{"formula": "AuNiTi2", "sg": "P4mm, No. 99", "xc": "DFT-PBEsol", "average DOS within approximately ±0.2 eV of the Fermi level [states/eV per atom]": 0.763, "Fermi-surface average of v_F [10⁵ m/s]": 2.884, "G_VRH [GPa]": 65.80, "E_Hill [GPa]": 173.8, "elastic constant C11 [GPa]": 209.7, "elastic constant C12 [GPa]": 135.2}
{"formula": "Au2MoPt2", "sg": "P-3m1, No. 164", "case": "+2% uniaxial strain along [1-100]", "xc": "DFT-PBEsol", "remark": "without LO-TO splitting", "ω_max(Γ) [cm^-1]": 230}
{"formula": "In3BNP3", "sg": "Cm", "xc": "MACE-MPA-0 (machine-learned potential)", "bulk elastic modulus [GPa]": 45}
{"formula": "As2BaHfRu", "sg": "I-4m2, No. 119", "xc": "mBEEF", "formation energy [eV per atom]": -0.95}
{"formula": "SrHfNbVO8", "sg": "Cm", "xc": "AM05", "remark": "doubtful: it includes the strain energy of another functional's geometry", "formation energy [eV per atom]": -2.86}
{"formula": "Al3InSb4", "sg": "I-42m, No. 121", "case": "-2% biaxial strain in the (100) plane", "xc": "DD-r²SCANH", "computed E_g [eV]": 1.59}
{"formula": "BrHSTl2", "sg": "P4mm, No. 99", "xc": "DFT (LDA)", "orientationally averaged effective hole mass (harmonic average) [m_e]": 0.234}
{"formula": "zirconium oxide (ZrO2)", "sg": "P42/nmc, No. 137", "case": "+2% uniaxial strain along [001], other dimensions held", "xc": "rigid-ion Morse (force field)", "remark": "doubtful", "strain energy [meV atom⁻¹]": 8.935, "stress along the uniaxial loading direction (positive for tension) [GPa]": 12.79}
{"formula": "Al3Mo2", "sg": "Fdd2, No. 43", "xc": "DFT-PBEsol", "lowest zone-center optical phonon frequency (negative if imaginary) [cm^-1]": 56.59, "electron-phonon coupling strength λ": 0.686, "electron mean free path at 300 K [nm]": 1.871}
{"formula": "CuLaY2", "sg": "P4mm, No. 99", "xc": "SevenNet-l3i5 (machine-learned potential)", "lowest zone-center optical phonon frequency (negative if imaginary) [cm^-1]": 47.01}
{"formula": "AgTe2Y", "sg": "R3m, No. 160", "xc": "DFT-HSE06", "computed direct band gap [eV]": 1.574, "orientationally averaged effective hole mass (harmonic average) [m_e]": 0.383}
{"formula": "gamma′-Co3Ti", "case": "-0.75% biaxial strain in the (001) plane", "xc": "DFT-PBEsol", "remark": "doubtful: the cells may be in different spin or electronic states, so their differences needn't come from the stated change; without LO-TO splitting", "ω_max(Γ) [cm^-1]": 293}
{"formula": "AsLu3S2", "sg": "P-3m1, No. 164", "xc": "r²SCAN+SOC", "average volume per atom [Å3/atom]": 20.4}
{"formula": "NiPdSi", "sg": "P4/nmm, No. 129", "case": "on the lattice of PdNiGe", "xc": "DFT-PBEsol", "phonon contribution to the basal-plane electrical resistivity at 300 K [μΩ-cm]": 12.61, "phonon-induced electrical resistivity in the c direction at 300 K [μΩ-cm]": 13.19, "electron-phonon coupling strength λ": 0.137, "electron mean free path at 300 K [nm]": 23.65}
{"formula": "AcBiNa2Se4", "sg": "P2/m, No. 10", "xc": "MACE-MPA-0 (machine-learned potential)", "average volume per atom [Å3/atom]": 29.3}
{"formula": "F6HfTa", "sg": "Fm-3m, No. 225", "xc": "DFT-PBEsol", "remark": "doubtful: a missing or small moment may come from starting with too little spin, or none", "computed E_g [eV]": 0.00}